DFT results

Pb2Mg2SeTe3 in P-4m2 by WC (remark: doubtful: it includes the strain energy of another functional's geometry) -> E_form -0.52 eV/atom
MgPd₂Pt₅ in I4/mmm by r²SCAN -> near-Fermi-level density of states (DOS, window half-width ≈ 0.2 eV) 0.945 states/eV per atom
AgCu₄Ga₂LiS₈ in Amm2, +2% biaxial strain in the (010) plane by r²SCAN -> near-Fermi-level density of states (DOS, window half-width ≈ 0.4 eV) 0.647 states/eV per atom, strain energy E_s 4.033 meV per atom, average in-plane stress (tensile positive) 1.761 GPa
Cu₂GeV in I4/mmm, -2% uniaxial strain along [110] by PBEsol -> near-Fermi-level density of states (DOS, window half-width ≈ 0.2 eV) 0.865 states/eV per atom, average v_F 3.194 10⁵ m/s, strain energy E_s 4.657 meV per atom, longitudinal stress in uniaxial tension (+) or compression (−) -5.853 GPa
Mo₂Re₂S₇Te in Pm by r2SCAN+D3(BJ) -> E_form -0.65 eV/atom
S₂Se₂SnW in R3m by r2SCAN+rVV10 -> calculated E_g 0.00 eV
Ba₂CdO₆U in Fm-3m by r²SCAN -> compression modulus 115 GPa
ScAgS2O8 in C2/m by TPSS -> lowest photon energy hν with α ≥ 10 μm⁻¹ 5.071 eV, reflectance at 589 nm 8.036 %, n at 589 nm 1.791, k at 589 nm 0.000, n at 193 nm 1.820, k at 193 nm 0.267
BHf₄P₃ in Pm-3m, at 3 GPa by LDA (VWN) -> near-Fermi-level density of states (DOS, window half-width ≈ 0.2 eV) 0.363 states/eV per atom
B₄Co₂Mn in Immm, spins up-down-up-down by HSE06 (remark: doubtful: it includes the strain energy of another functional's geometry) -> energy relative to the ferromagnetically initialized state 44.11 meV per Mn atom
Ag₂AlGaSTe₃ in P1 by r²SCAN -> volume 28.1 Å3/atom
Pb3Hg2S3Te2 in I-4m2 by PBEsol -> calculated E_g 0.75 eV
SrAgAsS4 in I-4 by SevenNet-0 (machine-learned potential) -> C11 34.09 GPa, C12 15.31 GPa, C13 16.86 GPa, C33 17.47 GPa, C44 -9.06 GPa
Sc2SbTe in R-3m by HSE06 -> near-Fermi-level density of states (DOS, window half-width ≈ 0.2 eV) 0.415 states/eV per atom, average v_F 6.074 10⁵ m/s
delafossite CuO₂Sc in R-3m by SevenNet-0 (machine-learned potential) -> C44 22.75 GPa, Voigt-Reuss-Hill Poisson ratio ν_VRH 0.352, v_L (polycrystal) 6.479 km s⁻¹, transverse sound velocity v_t of the polycrystalline aggregate 3.096 km s⁻¹, Debye temperature from elastic constants 440.3 K
Cu₂MgS₂SeSiTe in Cc by WC -> near-Fermi-level density of states (DOS, window half-width ≈ 0.4 eV) 0.386 states/eV per atom
AgCu₄Pt₂Ru in R-3m by r²SCAN -> net spin moment 0.29 μB per atom
Ga₂Y₃Zn in I4/mmm, -1.5% biaxial strain in the (001) plane by PBEsol -> near-Fermi-level density of states (DOS, window half-width ≈ 0.4 eV) 0.591 states/eV per atom, strain energy E_s 3.176 meV per atom, average in-plane stress (tensile positive) -1.345 GPa
LiY2Cu2 in P4/mbm, at 8 GPa by HSE06 -> volume 19.3 Å3/atom
CoSn in Pm-3m, on the lattice of CoAl by r2SCAN-L -> near-Fermi-level density of states (DOS, window half-width ≈ 0.2 eV) 0.727 states/eV per atom, average v_F 3.969 10⁵ m/s
SrCo6As2 in P4/mmm by PET-OMat-S (machine-learned potential) -> Hill shear modulus 31.25 GPa, Young's modulus (Voigt–Reuss–Hill average) 83.96 GPa, C11 162.5 GPa, C12 19.23 GPa, C13 85.47 GPa, C33 97.80 GPa
cubic BaSi₂, at 4.5 GPa by HSE06 -> calculated E_g 0.34 eV [observed: BaSi2 (orthorhombic BaSi2 type, Pnma) at ambient pressure: band gap 1.3 eV (300 K, indirect)]
Al₃CuIrNiY₃ in P-62m by r²SCAN -> D_calc 6.449 g/cc, average nearest-neighbor distance ⟨d_NN⟩ 2.716 Å, lattice parameter along the a axis 6.931 Å, c 8.197 Å
Nb₂Se₁₀Sn₃ in C2/m by r2SCAN+rVV10 -> volume 25.7 Å3/atom
ErMn4Fe2Sn6 in Cmm2 by PBE -> volume 17.7 Å3/atom
CCr₄P₃ in C2, at 8 GPa by r²SCAN -> lattice parameter along the a axis 8.037 Å, lattice parameter b 7.669 Å, c 5.801 Å, D_calc 6.225 g/cc, average nearest-neighbor distance ⟨d_NN⟩ 2.120 Å, shortest center-to-vertex distance in the Cr coordination polyhedron 2.011 Å
As₅Ga₆P in Cm, -1% biaxial strain in the (010) plane by GFN1-xTB (tight binding) -> strain energy E_s 1.594 meV per atom, average in-plane stress (tensile positive) -1.096 GPa
Cu₂SSe₃SiZn in Cc by PBEsol -> E_form -0.43 eV/atom
Cr₃Rh₁₃ in Amm2 by r²SCAN (remark: doubtful) -> volume 13.7 Å3/atom
Co₃Ni₂ in P4/mmm by MACE-MPA-0 (machine-learned potential) -> Hill shear modulus 113.5 GPa, Young's modulus (Voigt–Reuss–Hill average) 290.6 GPa, C11 402.7 GPa, C12 96.83 GPa, C13 163.6 GPa, C33 333.6 GPa
CIn₆N₂ in C2/m by r²SCAN -> Debye temperature from elastic constants 288.2 K
Al₂CoCu₆Pt₃ in Cm by HSE06 -> volume 13.2 Å3/atom